Calculated properties

Calculations on IrRu$_2$NbO$_8$ in Imm2, orthorhombic with r2SCAN yield a cell volume per atom of 10.9 A^3/atom. With PBE, we obtain for Ag2LiSbI6 in P4/m, #83 a cell volume per atom of 38.5 A^3/atom.